Simulation summary

[r2SCAN meta-GGA] Mg4Ni5Sn6 (R3m): plasma energy = 5.92 eV, v_F,rms = 7.47 ×10⁵ m/s, ρλ = 10.7 ×10⁻¹⁶ Ω m², ħω_p,min = 5.28 eV, highest plasma frequency ω_p in any direction = 6.21 eV, resistivity scaling figure of merit ρλ for the best axis = 9.69 ×10⁻¹⁶ Ω m²
[r2SCAN+rVV10] Ba6SeS3Br2 (C2/m): plasma energy = 3.22 eV, v_F,rms = 6.33 ×10⁵ m/s, ρλ = 30.7 ×10⁻¹⁶ Ω m², ħω_p,min = 3.05 eV, highest plasma frequency ω_p in any direction = 3.36 eV, resistivity scaling figure of merit ρλ for the best axis = 28.6 ×10⁻¹⁶ Ω m²
[r2SCAN+U] Sr4CuFe3O12 (Im-3m): plasma energy = 3.20 eV, v_F,rms = 3.63 ×10⁵ m/s, ρλ = 22.1 ×10⁻¹⁶ Ω m², transport spin polarisation = 71 %
[r2SCAN+U] Sr2CoO4 (C2/m): plasma energy = 1.77 eV, v_F,rms = 5.79 ×10⁵ m/s, ρλ = 90.2 ×10⁻¹⁶ Ω m², ħω_p,min = 0.18 eV, highest plasma frequency ω_p in any direction = 3.05 eV, resistivity scaling figure of merit ρλ for the best axis = 30.6 ×10⁻¹⁶ Ω m²
[r2SCAN meta-GGA] Pd13Sb2 (P-1): plasma energy = 3.68 eV, v_F,rms = 3.85 ×10⁵ m/s, ρλ = 15.2 ×10⁻¹⁶ Ω m², ħω_p,min = 3.16 eV, highest plasma frequency ω_p in any direction = 4.09 eV, resistivity scaling figure of merit ρλ for the best axis = 12.6 ×10⁻¹⁶ Ω m²
[r2SCAN meta-GGA] In12Sn3Sb (P4/mmm): plasma energy = 7.76 eV, v_F,rms = 11.6 ×10⁵ m/s, ρλ = 9.97 ×10⁻¹⁶ Ω m², ħω_p,min = 6.21 eV, highest plasma frequency ω_p in any direction = 8.43 eV, resistivity scaling figure of merit ρλ for the best axis = 8.60 ×10⁻¹⁶ Ω m²
[r2SCAN+rVV10] YbSe4Br6 (P-1): plasma energy = 0.53 eV, v_F,rms = 0.84 ×10⁵ m/s, ρλ = 168 ×10⁻¹⁶ Ω m², ħω_p,min = 0.25 eV, highest plasma frequency ω_p in any direction = 0.79 eV, resistivity scaling figure of merit ρλ for the best axis = 82.8 ×10⁻¹⁶ Ω m²
[r2SCAN meta-GGA] VRh3Zn2 (P4/mmm): plasma energy = 3.57 eV, v_F,rms = 4.01 ×10⁵ m/s, ρλ = 16.7 ×10⁻¹⁶ Ω m², ħω_p,min = 3.38 eV, highest plasma frequency ω_p in any direction = 3.66 eV, resistivity scaling figure of merit ρλ for the best axis = 14.8 ×10⁻¹⁶ Ω m²